First-principles data

* Au_2 adsorbed on 4H-SiC(0001) precovered with 1 ML of H (one atop each topmost Si), putative ground state, reactive adsorption included: rev-vdW-DF2 (remark: the same calculation in r2SCAN+rVV10 missed its lab check; it reacts with the surface, and a lower structure may well be missing) energy per atom to break the cluster up completely into isolated adatoms on the surface 1.05 eV, E_f/atom, referenced to the bulk metal 1.29 eV, E_b = (E_slab + n E_atom − E_cluster/slab)/n 2.08 eV
* a 6-atom Fe cluster on monolayer WSe2, lowest form found, unreacted with the surface: HSE06+D3(BJ)//r2SCAN+rVV10 (remark: the same calculation in r2SCAN+rVV10 missed its lab check; a much lower form may have been missed) energy per atom to break the cluster up completely into isolated adatoms on the surface 1.38 eV, E_b = (E_slab + n E_atom − E_cluster/slab)/n 1.87 eV
* adsorbed silver cluster of 4 atoms on clean TiC(100), lowest-energy structure found, unreacted with the surface: RPBE (remark: the same calculation in r2SCAN+rVV10 missed its lab check) energy per atom to break the cluster up completely into isolated adatoms on the surface 0.48 eV, E_(N−1) + E_1 − E_N (adsorbed clusters and isolated adatom) 0.42 eV, E_f/atom, referenced to the bulk metal 0.51 eV, E_b = (E_slab + n E_atom − E_cluster/slab)/n 1.51 eV, splitting energy into 2-atom + 2-atom adsorbed clusters 1.21 eV
* 6-atom Ti cluster on bare TiN(111), ending in Ti, lowest-energy structure found, unreacted with the surface: RPBE (remark: the same calculation in r2SCAN+rVV10 missed its lab check; a larger cell may hold a lower, longer shape; the program warned about an electronic state; the slab's magnetism may be an artefact) energy per atom to break the cluster up completely into isolated adatoms on the surface 0.35 eV, E_(N−1) + E_1 − E_N (adsorbed clusters and isolated adatom) 0.26 eV
* a 6-atom Ni cluster on bare WC(0001), ending in W, lowest form found, unreacted with the surface: r2SCAN+rVV10 (remark: this method missed its lab check; a larger cell may hold a lower, longer shape) energy per atom to break the cluster up completely into isolated adatoms on the surface 0.27 eV, E_(N−1) + E_1 − E_N (adsorbed clusters and isolated adatom) 0.49 eV, E_f/atom, referenced to the bulk metal 0.02 eV, E_b = (E_slab + n E_atom − E_cluster/slab)/n 4.82 eV, splitting energy into 4-atom + 2-atom adsorbed clusters 0.79 eV, splitting energy into 3-atom + 3-atom adsorbed clusters 0.60 eV
* adsorbed ruthenium cluster of 6 atoms on clean AlN(10-10), lowest-energy structure found, unreacted with the surface: PBEsol (remark: the same calculation in r2SCAN+rVV10 missed its lab check; a larger cell may hold a lower, longer shape; the flat form isn't level) energy per atom to break the cluster up completely into isolated adatoms on the surface 1.75 eV, E_(N−1) + E_1 − E_N (adsorbed clusters and isolated adatom) 2.78 eV, E_f/atom, referenced to the bulk metal 2.03 eV, E_b = (E_slab + n E_atom − E_cluster/slab)/n 5.74 eV, splitting energy into 4-atom + 2-atom adsorbed clusters 3.42 eV, splitting energy into 3-atom + 3-atom adsorbed clusters 5.15 eV
* adsorbed aluminum cluster of 3 atoms on clean NiAl(110), lowest-energy structure found, unreacted with the surface: r2SCAN+rVV10 (remark: this method missed its lab check) energy per atom to break the cluster up completely into isolated adatoms on the surface 0.24 eV, E_(N−1) + E_1 − E_N (adsorbed clusters and isolated adatom) 0.36 eV, E_f/atom, referenced to the bulk metal 0.03 eV, E_b = (E_slab + n E_atom − E_cluster/slab)/n 3.71 eV
* 4-atom platinum nucleus on the surface of monolayer MoS2, lowest-energy structure found, unreacted with the surface: HSE06+D3(BJ)//r2SCAN+rVV10 (remark: the same calculation in r2SCAN+rVV10 missed its lab check) energy per atom to break the cluster up completely into isolated adatoms on the surface 0.74 eV, E_b = (E_slab + n E_atom − E_cluster/slab)/n 3.73 eV, splitting energy into 2-atom + 2-atom adsorbed clusters 2.46 eV
* Rh_4 cluster adsorbed on Ag(111), lowest-energy structure found, unreacted with the surface: r2SCAN+rVV10 (remark: this method missed its lab check) energy per atom to break the cluster up completely into isolated adatoms on the surface 1.18 eV, E_(N−1) + E_1 − E_N (adsorbed clusters and isolated adatom) 1.77 eV, E_f/atom, referenced to the bulk metal 1.83 eV, E_b = (E_slab + n E_atom − E_cluster/slab)/n 3.96 eV, splitting energy into 2-atom + 2-atom adsorbed clusters 2.02 eV
* cluster of 2 Re atoms on graphene, lowest-energy structure found, unreacted with the surface: r2SCAN+rVV10 (remark: this method missed its lab check) energy per atom to break the cluster up completely into isolated adatoms on the surface 2.31 eV, E_(N−1) + E_1 − E_N (adsorbed clusters and isolated adatom) 4.61 eV, E_f/atom, referenced to the bulk metal 5.44 eV, E_b = (E_slab + n E_atom − E_cluster/slab)/n 2.52 eV
* Co_3 cluster adsorbed on Pt(111), lowest-energy structure found, unreacted with the surface: r2SCAN+rVV10 (remark: this method missed its lab check; includes a change of the slab's own moment; the program warned about an electronic state) energy per atom to break the cluster up completely into isolated adatoms on the surface 0.19 eV, E_(N−1) + E_1 − E_N (adsorbed clusters and isolated adatom) 0.56 eV, E_b = (E_slab + n E_atom − E_cluster/slab)/n 4.34 eV
* 5-atom tungsten nucleus on the surface of monolayer MoSe2, lowest-energy structure found, unreacted with the surface: r2SCAN+rVV10 (remark: this method missed its lab check; rests on an intact structure that is metastable against reacting with the surface) energy per atom to break the cluster up completely into isolated adatoms on the surface 3.04 eV, E_(N−1) + E_1 − E_N (adsorbed clusters and isolated adatom) 4.12 eV, splitting energy into 3-atom + 2-atom adsorbed clusters 6.33 eV